DFT results

tetragonal LaMg$_{8}$Al$_{4}$ (I4/mmm, no. 139), (112) surface
functional: r²SCAN
electron work function: 3.6 eV

monoclinic Ti$_{6}$C$_{3}$O$_{2}$ (C2/m, no. 12), (001) surface
functional: r²SCAN
electron work function: 4.2 eV

tetragonal Nb$_{2}$OsB$_{2}$ (P4/mnc, no. 128), (101) surface
functional: r²SCAN
electron work function: 4.5 eV

tetragonal Pt$_{8}$Zn (I4/mmm, no. 139), (411) surface
functional: r²SCAN
electron work function: 5.4 eV

tetragonal Ca$_{5}$GeSi$_{2}$ (I4/mcm, no. 140), (001) surface
functional: GGA-PBEsol
electron work function: 3.9 eV

monoclinic Na$_{2}$Pd$_{2}$Sb (C2/c, no. 15), (11$\bar{1}$) surface
functional: r²SCAN
electron work function: 3.5 eV

monoclinic Li$_{5}$Mg$_{2}$Ag$_{5}$ (C2/m, no. 12), (010) surface
functional: r²SCAN
electron work function: 3.6 eV

hexagonal LaHg$_{2}$ (P6/mmm, no. 191), (10$\bar{1}$2) surface
functional: r²SCAN+rVV10
electron work function: 3.2 eV

PrCu2Sn2 (I4/mmm), (116) slab
functional: r²SCAN+rVV10
electron work function: 4.0 eV

PtPb2 (Fm-3m), (111) surface
functional: r²SCAN
electron work function: 3.7 eV

tetragonal Fe$_{2}$Be (I4/mcm, no. 140), (332) surface
functional: r²SCAN
electron work function: 4.4 eV

orthorhombic Hg$_{5}$Pb (Pmmn, no. 59), (032) surface
functional: r²SCAN+rVV10
electron work function: 4.3 eV